Computed values

DFT (r2SCAN) predicts that ordered Ba0.5Ca0.5N2 (space group C2) (-3% biaxial strain in the (001) plane) (remark: without LO-TO splitting) has a highest zone-center phonon of 1614 cm⁻¹.
DFT (PBEsol) predicts that barium ruthenium iron sulfide (BaRuFeS6) (space group P-6m2) has a density of 4.144 g/cm³, a mean distance to the nearest neighbour of 2.349 Å, a lattice constant a of 6.008 Å, a lattice constant c of 6.236 Å and a mean distance from the S site to its 2 nearest neighbours of 2.244 Å.
PET-OMat-S (machine-learned potential) predicts that the Li-Cu-Ni compound Li2CuNi5 (space group I4/mmm) has a shear modulus (Hill average) of 52.53 GPa, a Young's modulus (Hill average) of 138.9 GPa, a highest zone-centre vibration of the computed cell of 470.0 cm⁻¹, an energy of mixing from LiCu3 and LiNi3 in the Pm-3m structure of 12.23 meV/atom, a Poisson's ratio (Hill average) of 0.322 and a longitudinal speed of sound in a polycrystal of 5.316 km/s.
HSEsol+SOC predicts that the Pt-In compound Pt3In (space group Cmmm) has a computed band gap of 0.00 eV. In the lab, Pt3In (Cu3Au type, Pm-3m) shows a band gap of 0 eV (a metal, no gap).